HSE06 hybrid DFT run on zincblende GaAs, Sn incorporated on the As sublattice (Sn_As), charge 0, spin 1/2, about C1 symmetry, nucleus: As with 4 Ga at 2.45 to 2.47 Å, 4.05 Å from the atom with the most spin (remark: probably depends on the cell's size; sensitive to the k-mesh) finished: ⁷⁵As nuclear quadrupole coupling constant = 18.1 MHz, quadrupole asymmetry parameter = 0.54, N↑ − N↓ in the atom's Voronoi cell = 0.054 electrons, local s-channel spin population (PAW-sphere projection) = 0.001 electrons, l = 1 component of the spin population in the atom's PAW sphere = 0.031 electrons, N_d↑ − N_d↓ in the atom's PAW sphere = 0.001 electrons